Calculated properties

H-covered Si(110) surface, apart from the reacting sites, reaction Cl* + H* → HCl(g) (recombinative desorption) at two bonded surface atoms (Ge-Cl and Ge-H), 1.25 nm² surface cell by r²SCAN+rVV10 → d(Cl–H) at the TS (bond formed) 1.45 Å, TS bond length of the Ge–H bond that is cleaved 2.03 Å, TS bond length of the Ge–Cl bond that is cleaved 2.60 Å, lower bound on ν_imag at the transition state 247 1/cm